Computed values

At the HSE06 level, a vacancy of O next to a vacancy of O in monoclinic HfO2 [P21/c] (on the O site with 3 Hf neighbours at a mean 2.08 Å and the O site with 3 Hf neighbours at a mean 2.08 Å, net spin 1 μB at charge +3 and 0 μB at charge +2) (remark: the pair isn't bound at some charges; such values missed their lab check) shows a lattice relaxation energy in charge state +3, starting from the relaxed structure of charge state +2 of 0.88 eV, a HR factor, q = +3, starting at the q = +2 geometry of 31, an effective vibrational quantum ħΩ at charge +3 along the generalized coordinate Q between charge states +3 and +2 of 22 meV, a lattice relaxation energy in charge state +2, starting from the relaxed structure of charge state +3 of 1.01 eV, a HR factor, q = +2, starting at the q = +3 geometry of 35 and an effective vibrational quantum ħΩ at charge +2 along the generalized coordinate Q between charge states +3 and +2 of 23 meV.

At the r2SCAN ΔSCF level, a pair made of sulfur at the nitrogen position and boron at the aluminum position (SN–BAl) in wurtzite aluminum nitride [No. 186] (charge +1, atom: Al with 3 N at 1.85 Å and 1 S at 2.26 Å, 2.3 Å from the defect) (remark: such values missed their lab check, which had only other elements) shows an Al 2p core-level binding energy shift from the defect-free crystal of 0.60 eV, an Al 2p BE shift due to initial-state effects, relative to the perfect lattice of 0.69 eV and a final-state term of the Al 2p CLS (referenced to the defect-free bulk) of -0.09 eV.